Calculated properties

compound	symmetry	system	method	remark	result
the reactant complex of the gas-phase protolysis NbCl5 + CH3OH → Nb(CH3O)Cl4 + HCl	-	singlet	PW6B95-D3(BJ)//ωB97X-D3(BJ)	not checked against measurements	relative enthalpy at 298 K (vs. separated reactants) -75.3 kJ/mol
S substituting for Al at the coincidence interface of Al3Sc(111) with Ti-terminated TiN(111)	-	one solute atom per 0.87 nm², matched at 1:4 surface cells, rotated by 0°, TiN strained by -3.4% and -3.4%	r2SCAN	not checked against measurements; an idealized interface, with no sites tried inside the TiN	energy of the solute at its most stable segregation site minus that on a substitutional site in bulk Al<sub>3</sub>Sc -0.81 eV
post-reaction complex for the gas-phase ligand metathesis MoO<sub>2</sub>F<sub>2</sub> + AlH<sub>3</sub> → MoH(O)<sub>2</sub>F + AlH<sub>2</sub>F	-	multiplicity: singlet	ωB97M-V//ωB97X-D3(BJ)	not checked against measurements	relative enthalpy at 298 K (vs. separated reactants) -222.3 kJ/mol
clean TiN(100)	-	reaction [C4H9S]* + Ru(chd)(CO)3 → [C4H9S]Ru(chd)(CO)2* + CO (Ru(chd)(CO)3 = tricarbonyl(1,3-cyclohexadiene)ruthenium) at a full inhibitor layer of butanethiol (bound by BuSH → C4H9S* + ½ H2; 5.6 per nm²), less one molecule per cell,, simulation cell cross-section 1.78 nm²	rev-vdW-DF2//r2SCAN+rVV10	not checked against measurements; a higher saddle may lie on the way; an unconfirmed saddle; the reference layer relaxed to a lower form	transition-state energy relative to the separated reactants 2.48 eV; activation energy from the adsorbed state 2.92 eV
a single Au adatom on Al(111)	-	-	r2SCAN+rVV10	this method missed its lab check on barriers	adatom migration barrier for hopping in the most favorable direction 0.134 eV; E<sub>a</sub> (exchange mechanism, adatom with surface atom) 0.622 eV
third transition state in the aqueous cleavage of the Si-H bond of Si(GeH3)2F-H (a cluster model of SiGe) by HF2⁻	-	3 further explicit waters, etchant at 1 mol/L, associative path; at this point: Si-H breaks and H transfer	ωB97M-V/SMD//B3LYP-D4	-	Wiberg bond index of the Si–H bond to the leaving group 0.40; IAO charge on the central Si atom 1.29 e; IAO partial charge of the leaving hydrogen atom -0.26 e
Mo(110) (clean surface)	-	reaction Ru(EtCp)2 → C14H17Ru* + H* (by C-H scission; Ru(EtCp)2 = bis(ethylcyclopentadienyl)ruthenium) at a full inhibitor layer of ethanol (bound by EtOH → C2H5O* + ½ H2; 5.9 per nm²), less one molecule per cell,, 10 Pa gas pressure, 1.54 nm² cell	transition-state theory on optB88-vdW//r2SCAN+rVV10	not checked against measurements; the reference layer relaxed to a lower form; with estimated vibrations	Arrhenius activation energy for reaction from the adsorbed state (250 °C) 0.93 eV; base-10 logarithm of the unimolecular rate constant from the adsorbed state in s⁻¹ at 250 °C 3.9; log10 k<sub>r</sub> (reverse reaction, k<sub>r</sub> in s⁻¹) at 250 °C 1.7; log10 of the reaction probability per surface collision at 250 °C -7.6
H-covered Si(001)-2×1, with one Ga atom just under the site	-	reaction H* + H* → H2(g) (recombinative desorption) at neighbouring atoms of two dimers in one row (Si-H and Si-H), 2.36 nm² cell	r2SCAN+rVV10	not checked against measurements	reaction energy to the separated products 1.52 eV; reaction energy to the adsorbed products, before desorption 1.46 eV; desorption energy E<sub>des</sub> (gaseous product) 0.05 eV
V_O in a-In-Ga-Zn-O (In:Ga:Zn = 4:2:3)	-	168-atom model no. 4	r2SCAN	a learned potential made the glass; not checked against measurements	E<sub>m</sub> (long-range, from the deepest site), q = +2 1.29 eV
ZrO<sub>2</sub> (polar orthorhombic Pca2₁) doped with Y on 12.5% of the cation sublattice and charge-balanced by vacancies on 3.12% of O sites	-	σ = 0, Zr<sub>28</sub>Y<sub>4</sub>O<sub>62</sub> SQS (one configuration), monodomain, direction 1 = longest axis, direction 3 = +P defined from the fluorite structure	r2SCAN	not checked against measurements; a more distorted form of the stress-free polar phase is lower	stiffness coefficient C44 70 GPa; stiffness coefficient C55 64 GPa; stiffness coefficient C66 96 GPa
bare Co(0001)	-	N atom (in N2; bonded to N) of reacted N2O (split into N2 (on Co) and O (on Co)), coverage 1.19 per nm²	RPBE ΔSCF on r2SCAN+rVV10 geometries	other products may be lower	N 1s XPS peak position on a Fermi-referenced binding-energy scale calibrated with one measured line 398.78 eV
MoCl<sub>5</sub>* dissociation into MoCl<sub>4</sub>* and Cl* on Si-terminated Mo<sub>3</sub>Si(110) with 5.2 preadsorbed I atoms per nm²	-	cell cross-section 1.35 nm^2	harmonic transition-state theory on r2SCAN+rVV10//rev-vdW-DF2	the same calculation in rev-vdW-DF2 missed its lab check on clean surfaces' barriers; any barrier to entering the layer is left out; may be too fast, as any rise to the separated fragments isn't counted	log10(reaction probability per collision from the gas) at 300 °C, site blocking by the layer ignored 0.0
C	Fd-3m	N on C's site next to a vacancy of C, charge -1, spin 1, about C3v symmetry, nucleus: N with 3 C at 1.47 Å, part of the defect, 2.74 Å from the atom with the most spin	HSE06	-	smallest-magnitude principal value of the ¹⁴N hyperfine tensor -2.52 MHz; principal component of A(¹⁴N) with the second-largest magnitude -2.85 MHz; largest-magnitude principal value of the ¹⁴N hyperfine tensor -2.85 MHz; core polarisation term of the ¹⁴N isotropic HFCC -0.05 MHz
amorphous InGaZnO4 (cooled at 3 K/ps)	-	In atom (bonded to 5 O; to 4 O without the defect; 2.88 Å from the defect) at interstitial H (charge -1; as H on metal; nearest metals In at 1.8 Å, Ga at 2.7 Å, Zn at 2.9 Å, Ga at 2.9 Å and In at 2.9 Å)	r2SCAN	not checked against measurements; a learned potential made the glass; usually not the lowest form at this charge; includes a lasting rearrangement of the glass; without the cell's charged background, about 0.2 eV higher per unit of positive charge; with the core hole its sign may differ	In 1s binding energy shift without final-state effects, relative to the In average in the defect-free film 0.14 eV; initial-state contribution to the In 1s binding energy shift, referenced to the same atom with no defect present -0.29 eV
cleavage of the ZrCl–I bond in gas-phase ZrClI	-	-	PBE0-D3(BJ)//ωB97X-D3(BJ)	not checked against measurements; a ground state's spin is unsure	bond dissociation energy (BDE) at 0 K 3.85 eV
electron-impact ion-pair formation from gas-phase RuO<sub>2</sub>I giving RuOI⁺ and O⁻	-	-	ωB97M-V//ωB97X-D3(BJ)	not checked against measurements; unsure, as CCSD(T) disagrees; a ground state's spin is unsure; spin-contaminated	minimum energy thermochemically required for the reaction at 0 K 12.10 eV
an isolated pair of neutral Re and Pb atoms	-	lowest electronic state found, classical scattering by the repulsive part of the potential, by centre-of-mass energy	scalar-relativistic Hartree-Fock	not checked against measurements	σ<sub>MT</sub>(E = 100 eV) 6.23 Å²; σ<sub>MT</sub>(E = 300 eV) 3.99 Å²; σ<sub>MT</sub>(E = 1000 eV) 2.33 Å²; σ<sub>MT</sub>(E = 3000 eV) 1.35 Å²
the reaction CNH2* → CNH* + H* on Si-terminated TaSi2(10-12)	-	-	RPBE//rev-vdW-DF2	not checked against measurements; the surface itself rearranges	energy change of the surface reaction, each species adsorbed on its own -0.15 eV
hydroxylated bixbyite In2O3(111), with 3.4 bridging OH per nm², after replacing 3.4 OH per nm² by Cl	-	1.78 nm² cell	r2SCAN+rVV10	from a provisional projection	average Cl–In ICOHP of added Cl bonded to 2 In -3.01 eV; ⟨ICOBI⟩(Cl–In), added Cl, CN_In = 2 0.41
4H-SiC	P63mc	Mg on Si's site next to interstitial H, 4H polytype, charge +1, spin 1, on the quasi-cubic site of Si, about Cs symmetry, nucleus: Mg with 4 C at 2.10 to 2.16 Å, part of the defect, 2.13 Å from the atom with the most spin	DD-PBE0 on HSE06 geometries	-	²⁵Mg nuclear quadrupole coupling constant -3.16 MHz; N↑ − N↓ in the atom's Voronoi cell 0.088 electrons
reaction Ru(cod)* → Ru(cyclo[CCH2CH2CHCHCH2CH2CH])* + H* on Ru(0001)	-	cod: 1,5-cyclooctadiene	RPBE//rev-vdW-DF2	this method puts whole depositions too far uphill	energy change of the surface reaction, each species adsorbed on its own -0.09 eV
ionizing collision of an electron with a free RuF(CO)<sub>4</sub> molecule producing Ru(CO)<sub>4</sub> + F⁺ + 2e	-	-	r2SCAN-D4//ωB97X-D3(BJ)	not checked against measurements	minimum energy thermochemically required for the reaction at 0 K 21.12 eV
first transition state in the aqueous cleavage of the P-O bond of PO(OH)2-OSi(OH)3 (a cluster model of phosphosilicate glass) by F⁻	-	3 further explicit waters, etchant at 1 mol/L, associative path; at this point: P-F forms and H transfer	B3LYP-D4/C-PCM	-	internuclear distance of the scissile P–O bond to the leaving group 1.644 Å; magnitude of the imaginary vibrational frequency 215 1/cm; length of the partially formed P-F bond 2.093 Å; bond angle between the attacking and departing groups 169 °
gaseous SiMe2	-	name: dimethylsilicon	ωB97M-V without VV10//ωB97X-D3(BJ)	not checked against measurements	orientationally averaged static electronic polarizability 9.21 Å^3